First-principles data

Within r2SCAN with spin–orbit coupling, beta-silicon nitride is found to have an energy separation of the spin-split valence bands of 0.00 meV, a valence-band spin-splitting strength αv of 0.00 eV Å, a spin splitting of the conduction band of 0.00 meV and a conduction-band spin-splitting constant α of 0.00 eV Å.

Within r2SCAN+rVV10, C2H12N2O16S3U2 (No. 1) is found to have a number of 5f electrons per uranium atom in filled states of 2.6, a band center ε_5f − E_VBM of occupied U states of -1.67 eV, a number of 2p electrons per carbon atom in filled states of 3.2, a band center ε_2p − E_VBM of occupied C states of -3.75 eV, a number of 3p electrons per sulfur atom in filled states of 1.2 and a band center ε_3p − E_VBM of occupied S states of -6.06 eV.